First-principles data

Formula; Space group; Method; Formation energy from the elements [eV per atom]
ThRu₂Ge₂; I4/mmm; GGA-PBEsol; -0.7